Computed values

| Compound | Symmetry | System | Functional | Remark | Result |
|---|---|---|---|---|---|
| ZrPSe | Immm | - | LDA | - | DOS near EF (about ±0.2 eV) 0.142 states/eV per atom |
| La2YO3 | P-3m1 | +2.4% biaxial strain in the (0001) plane | HSE06 | - | DOS near EF (about ±0.2 eV) 0.379 states/eV per atom; strain energy per atom 9.077 meV/atom; mean biaxial stress (tension positive) 4.111 GPa |
| VMoNbS6 | Cm | -2% biaxial strain in the (001) plane | MGGAC | - | DOS near EF (about ±0.2 eV) 0.232 states/eV per atom |
| AuAl | P63/mmc | - | LAK | - | DOS near EF (about ±0.2 eV) 0.304 states/eV per atom; average electron speed at the Fermi level 11.88 10⁵ m/s |
| La2PtPdP2 | P-6m2 | - | rMS-RPBEl | - | DOS near EF (about ±0.2 eV) 0.350 states/eV per atom |
| BaScAu2 | P4/mmm | - | LDA+SOC | - | DOS near EF (about ±0.2 eV) 0.816 states/eV per atom; average electron speed at the Fermi level 3.907 10⁵ m/s |
| Ni3Ga | Pm-3m | - | HSE06 | - | DOS near EF (about ±0.2 eV) 0.249 states/eV per atom; spin polarization near the Fermi level 7.80 %; largest on-site spin moment 0.513 μ_B |
| TiOs2Pb | Fm-3m | - | r²SCAN | - | DOS near EF (about ±0.2 eV) 0.253 states/eV per atom; average electron speed at the Fermi level 1.653 10⁵ m/s |
| TiMoCo2 | Cmmm | - | HSE06 | - | DOS near EF (about ±0.2 eV) 0.724 states/eV per atom; average electron speed at the Fermi level 4.707 10⁵ m/s |
| LaTa2Ru3 | P4/mmm | - | PBEsol+SOC | - | DOS near EF (about ±0.2 eV) 0.668 states/eV per atom |
| ordered Ta0.5Nb2.5In | I4/mmm | - | PBEsol | - | DOS near EF (about ±0.2 eV) 0.593 states/eV per atom; Hill shear modulus 65.83 GPa; VRH-averaged elastic modulus E 173.4 GPa; elastic stiffness c11 271.6 GPa; elastic stiffness c12 105.6 GPa; elastic stiffness c13 119.6 GPa |
| Zr2MnFeRu4 | I4/mmm | - | r²SCAN | - | DOS near EF (about ±0.2 eV) 0.577 states/eV per atom; spin polarization near the Fermi level 61.68 %; largest on-site spin moment 3.767 μ_B |
| W2Ru3Pt3 | P-6m2 | - | MS2 | - | DOS near EF (about ±0.2 eV) 0.637 states/eV per atom |
| WGe | P213 | -4.5% uniaxial strain along [111], other dimensions held | PBEsol | - | DOS near EF (about ±0.2 eV) 0.592 states/eV per atom; strain energy per atom 42.17 meV/atom; σ_uniaxial (tensile > 0) -20.70 GPa |
| W2AlRh | Pmm2 | - | HSE06 | - | DOS near EF (about ±0.2 eV) 0.368 states/eV per atom; average electron speed at the Fermi level 4.937 10⁵ m/s |
| ordered W0.5Mo0.5Pt | P4/mmm | - | HSE06 | - | DOS near EF (about ±0.2 eV) 0.553 states/eV per atom; average electron speed at the Fermi level 5.423 10⁵ m/s; Hill shear modulus 165.3 GPa; VRH-averaged elastic modulus E 422.5 GPa; elastic stiffness c11 703.4 GPa; elastic stiffness c12 58.28 GPa |
| La2Ru2GeSi | P4mm | - | r²SCAN+SOC | - | DOS near EF (about ±0.2 eV) 0.738 states/eV per atom |
| Sr2RuHgO6 | C2/m | on the lattice of Sr2RuZnO6 | r²SCAN | - | DOS near EF (about ±0.2 eV) 0.356 states/eV per atom; spin polarization near the Fermi level 89.19 %; largest on-site spin moment 1.233 μ_B |
| fluorite-type PtSn2 | Fm-3m | - | WC | - | DOS near EF (about ±0.2 eV) 0.348 states/eV per atom; average electron speed at the Fermi level 8.992 10⁵ m/s |
| ReRh2 | Cmcm | +2% biaxial strain in the (010) plane, other dimensions held | r²SCAN+SOC | - | DOS near EF (about ±0.2 eV) 0.655 states/eV per atom; strain energy per atom 26.06 meV/atom; mean biaxial stress (tension positive) 14.17 GPa |
| NiAgCu2 | I-4m2 | - | WC | - | DOS near EF (about ±0.2 eV) 0.477 states/eV per atom; average electron speed at the Fermi level 5.759 10⁵ m/s |
| PtAl3 | Pmmn | - | HSE06 | - | DOS near EF (about ±0.2 eV) 0.326 states/eV per atom |
| In2NAs | P3m1 | - | r²SCAN | - | DOS near EF (about ±0.2 eV) 0.158 states/eV per atom; average electron speed at the Fermi level 3.722 10⁵ m/s; unscreened plasma energy averaged over polarisation directions 2.067 eV; ωp (basal plane) 2.266 eV; bulk resistivity × MFP, directional mean 54.84 10⁻¹⁶ Ω m²; basal-plane resistivity scaling figure of merit (ρ0λ) 44.06 10⁻¹⁶ Ω m² |
| L12 AuCu3 | - | - | HSE06 | - | DOS near EF (about ±0.2 eV) 0.175 states/eV per atom; average electron speed at the Fermi level 11.89 10⁵ m/s |
| NiCu2Pt | P4/mmm | - | LDA | - | DOS near EF (about ±0.2 eV) 1.306 states/eV per atom; average electron speed at the Fermi level 2.638 10⁵ m/s |
| HfZrRu2As2 | P-4m2 | - | PBEsol | - | DOS near EF (about ±0.2 eV) 1.173 states/eV per atom; Hill shear modulus 50.94 GPa; VRH-averaged elastic modulus E 138.5 GPa; elastic stiffness c11 232.7 GPa; elastic stiffness c12 126.1 GPa; elastic stiffness c13 132.7 GPa |
| AuNiSb2 | P-3m1 | - | HSE06 | - | DOS near EF (about ±0.2 eV) 0.341 states/eV per atom; average electron speed at the Fermi level 8.392 10⁵ m/s |
| L12 TiPd3 | Pm-3m | +3% uniaxial strain along [111] | LAK | doubtful: the average over energy may be far from the value at the Fermi level itself, and can even change the other way | DOS near EF (about ±0.2 eV) 0.658 states/eV per atom; average electron speed at the Fermi level 2.030 10⁵ m/s |
| Y3RuNi2 | P4/mmm | on the lattice of Y3RuAu2 | HSE06 | - | DOS near EF (about ±0.2 eV) 0.510 states/eV per atom |
| Sn3Ge2C | I-4m2 | - | r²SCAN+D3(BJ) | - | DOS near EF (about ±0.2 eV) 0.096 states/eV per atom |
| YRhCuSi2 | I-4m2 | - | HSE06 | - | DOS near EF (about ±0.2 eV) 0.461 states/eV per atom; Hill shear modulus 65.54 GPa; VRH-averaged elastic modulus E 170.3 GPa; elastic stiffness c11 220.9 GPa; elastic stiffness c12 74.65 GPa; elastic stiffness c13 113.6 GPa |
| WCoPt | Imm2 | +1% uniaxial strain along [010] | PBEsol | - | DOS near EF (about ±0.2 eV) 0.798 states/eV per atom; average electron speed at the Fermi level 3.959 10⁵ m/s; strain energy per atom 0.895 meV/atom; σ_uniaxial (tensile > 0) 2.177 GPa |